First-principles data

DFT (PBEsol) predicts that TiMn$_{2}$Fe$_{5}$ (I4/mmm, no. 139) (ε$_{biax}$ = -3% in the (001) plane) (remark: doubtful: it relaxed to a cell whose proportions differ from the given one's by over 8%) has a magnetic moment of 0.6 μB/atom.

DFT (PBEsol) gives LaHgGa (P6$_{3}$/mmc, no. 194) a computed band gap of 0.0 eV.

DFT (LDA) gives As$_{2}$SSe$_{2}$ (C2/m, no. 12) a median energy of optical transitions of 2.639 eV.

MS1 gives Na$_{2}$AuCoO$_{4}$ (Pm, no. 6) (remark: doubtful: it includes the strain energy of another functional's geometry) a formation energy from the elements of -1.2 eV per atom.

PBEsol+D3(BJ) gives CsBe$_{4}$Bi$_{3}$ (P4/mmm, no. 123) a DOS within ~0.2 eV of E$_{F}$ of 0.072 states/eV per atom.

hybrid DFT (HSE06) gives AgI3 (R-3m) a computed band gap of 1.1 eV.

DFT (r2SCAN) gives PdZnIn$_{4}$ (P4/mmm, no. 123) a volume of 22 A^3/atom.

optB86b-vdW predicts that NaPbCoH$_{6}$ (Cm, no. 8) (remark: doubtful) has an average electron effective mass of 0.80 m₀.